Simulation summary

formula; symmetry; method; remark; formation energy referenced to the Pm phases of TiV₃Co₄Si₄ and TiV₃Pd₄Si₄ [meV/atom]
TiV₃Co₂Pd₂Si₄; No. 6; LDA; doubtful: it includes the strain energy of another functional's geometry; 8.943